Computed values

- ordered PbZr$_{0.5}$Ti$_{0.5}$O$_{3}$ in No. 44: DFT-PBE longest center-to-vertex distance in the Zr coordination polyhedron 2.267 Å
- HfZrTiN$_{3}$ in No. 12, (001)-plane biaxial strain: -0.5%: DFT-r2SCAN longest center-to-vertex distance in the Zr coordination polyhedron 2.288 Å, strain perpendicular to the (001) plane 0.390 %
- ordered BaHf$_{0.25}$Zr$_{0.25}$Ti$_{0.5}$O$_{3}$ in No. 38, (100)-plane biaxial strain: +1%: DFT-PBE longest center-to-vertex distance in the Zr coordination polyhedron 2.169 Å, strain perpendicular to the (100) plane -0.614 %
- HfZr3N4 in Cmmm, -0.8% biaxial strain in the (010) plane: DFT-PBE longest center-to-vertex distance in the Zr coordination polyhedron 2.335 Å, strain perpendicular to the (010) plane 0.308 %
- ordered Hf$_{0.75}$Zr$_{0.25}$O$_{2}$ in No. 38, +1% [001] uniaxial strain: DFT-r2SCAN longest center-to-vertex distance in the Zr coordination polyhedron 2.068 Å, mean strain normal to the load axis -0.102 %
- ZrPtS$_{4}$ in No. 12, -0.8% [001] uniaxial strain: rVV10 longest center-to-vertex distance in the Zr coordination polyhedron 2.594 Å, mean strain normal to the load axis 0.262 %
- ordered Hf$_{0.5}$Zr$_{0.5}$N in No. 51, (010)-plane biaxial strain: -3.6%: DFT-r2SCAN longest center-to-vertex distance in the Zr coordination polyhedron 2.259 Å, strain perpendicular to the (010) plane 2.184 %
- ordered Zr$_{0.5}$Ti$_{0.5}$Si$_{0.5}$Ge$_{0.5}$ in No. 6, (001)-plane biaxial strain: +0.75%: DFT-PBEsol longest center-to-vertex distance in the Zr coordination polyhedron 2.906 Å, strain perpendicular to the (001) plane -0.660 %
- ZrNiSi$_{2}$ in No. 31, (001)-plane biaxial strain: -0.5%: DFT-PBEsol longest center-to-vertex distance in the Zr coordination polyhedron 3.400 Å, strain perpendicular to the (001) plane 0.431 %
- Hf2Zr2AuCu in C2/m, -1.5% biaxial strain in the (010) plane: DFT-PBEsol longest center-to-vertex distance in the Zr coordination polyhedron 3.258 Å, strain perpendicular to the (010) plane 1.561 %
- ZrTi$_{2}$N$_{3}$ in No. 71, (001)-plane biaxial strain: +1%: DFT-r2SCAN longest center-to-vertex distance in the Zr coordination polyhedron 2.239 Å, strain perpendicular to the (001) plane -0.632 %
- polar orthorhombic ZrO$_{2}$, +2.4% [100] uniaxial strain: DFT-r2SCAN longest center-to-vertex distance in the Zr coordination polyhedron 2.331 Å, mean strain normal to the load axis -0.500 %
- ordered Hf$_{0.5}$Zr$_{0.25}$Ti$_{0.25}$O$_{2}$ in No. 6, -3.6% [001] uniaxial strain: DFT-PBEsol longest center-to-vertex distance in the Zr coordination polyhedron 2.308 Å, mean strain normal to the load axis 1.358 %
- ordered Zr$_{0.5}$Ti$_{0.5}$O$_{2}$ in No. 65: DFT (LDA) longest center-to-vertex distance in the Zr coordination polyhedron 2.088 Å
- HfZrTi2Se8 in Pmm2: PBE+D3(BJ) longest center-to-vertex distance in the Zr coordination polyhedron 2.789 Å
- HfZr$_{2}$TaSi$_{4}$ in No. 47, P = 3 GPa: DFT-PBEsol longest center-to-vertex distance in the Zr coordination polyhedron 3.022 Å, volume change -2.207 %